WC gives plutonium(III) chloride (PuCl<sub>3</sub>) (P6<sub>3</sub>/m, No. 176) (+4.5% (0001) biaxial strain) (remark: doubtful) a density of states within about 0.2 eV of the Fermi level of 2.080 states/eV per atom and a spin polarisation near the Fermi level of 100 %.
rVV10 predicts that NiCoPd<sub>2</sub>Ca<sub>2</sub>P<sub>4</sub> (C222, No. 21) has a density of states within about 0.2 eV of the Fermi level of 0.502 states/eV per atom, a spin polarisation near the Fermi level of -14.98 % and a largest spin moment on one atom of 0.866 μB.
rev-vdW-DF2 gives Cu<sub>4</sub>LaBa (P6/mmm, No. 191) (remark: doubtful) a density of states within about 0.2 eV of the Fermi level of 0.565 states/eV per atom.
rVV10 gives Pt<sub>5</sub>Ta (C2/m, No. 12) (+3% (001) biaxial strain) a density of states within about 0.2 eV of the Fermi level of 0.734 states/eV per atom, an energy relative to the unstrained cell of 25.33 meV/atom and a mean in-plane stress, positive in tension of 7.940 GPa.
r2SCAN meta-GGA gives GaAg<sub>2</sub>SrGe (Imm2, No. 44) a density of states within about 0.2 eV of the Fermi level of 0.355 states/eV per atom.
GGA-PBEsol predicts that Ru2RhAl3 (P4/mmm) has a density of states within about 0.2 eV of the Fermi level of 0.612 states/eV per atom.
r²SCAN+rVV10 predicts that InAu<sub>3</sub> (Pm-3m, No. 221) (cell parameters taken from Pd<sub>3</sub>In) has a density of states within about 0.2 eV of the Fermi level of 0.265 states/eV per atom and a mean Fermi velocity of 13.27 10⁵ m/s.
GGA-PBEsol gives VHf<sub>2</sub>SSe<sub>5</sub> (P3m1, No. 156) a density of states within about 0.2 eV of the Fermi level of 0.266 states/eV per atom, a spin polarisation near the Fermi level of 71.28 % and a largest spin moment on one atom of 1.563 μB.
r2SCAN meta-GGA predicts that RhCuAl2 (P4/mmm) has a density of states within about 0.2 eV of the Fermi level of 0.341 states/eV per atom, a mean Fermi velocity of 7.391 10⁵ m/s, a shear modulus (Hill average) of 67.38 GPa, a Young's modulus (Hill average) of 179.1 GPa, a Drude plasma energy (mean over directions) of 6.537 eV and a Drude plasma energy (in the basal plane) of 7.059 eV.
HSE06 hybrid DFT gives Ga5Sn (Cmmm) (remark: doubtful: it relaxed to a cell whose proportions differ from the given one's by over 8%) a density of states within about 0.2 eV of the Fermi level of 0.290 states/eV per atom.
r²SCAN+rVV10 predicts that Al<sub>3</sub>CuNiPt (P3m1, No. 156) (uniaxially strained by -2.4% along [1-100]) has a density of states within about 0.2 eV of the Fermi level of 0.243 states/eV per atom and a uniaxial stress, positive in tension of -4.620 GPa.
r²SCAN+D3(BJ) gives RhCuF<sub>4</sub> (Cmmm, No. 65) a density of states within about 0.2 eV of the Fermi level of 0.293 states/eV per atom and a largest spin moment on one atom of 0.485 μB.
r2SCAN meta-GGA gives GaAgNiSr (R3m, No. 160) (cell parameters taken from SrNiCuGa) a density of states within about 0.2 eV of the Fermi level of 0.510 states/eV per atom and a mean Fermi velocity of 6.163 10⁵ m/s.
r²SCAN-L gives AuIr<sub>2</sub> (Fd-3m, No. 227) a density of states within about 0.2 eV of the Fermi level of 1.336 states/eV per atom, a spin polarisation near the Fermi level of -46.27 % and a largest spin moment on one atom of 0.570 μB.
r2SCAN meta-GGA predicts that GaZr<sub>4</sub>Si (I422, No. 97) has a density of states within about 0.2 eV of the Fermi level of 0.714 states/eV per atom, a Drude plasma energy (mean over directions) of 3.957 eV, a Drude plasma energy (in the basal plane) of 3.494 eV, a Drude plasma energy (along c) of 4.751 eV, a resistivity times mean free path, ρλ (mean over directions) of 13.24 10⁻¹⁶ Ω m² and a resistivity times mean free path, ρλ (in the basal plane) of 15.39 10⁻¹⁶ Ω m².
vdW-DF-cx predicts that ZnMg (R-3m) has a density of states within about 0.2 eV of the Fermi level of 0.422 states/eV per atom.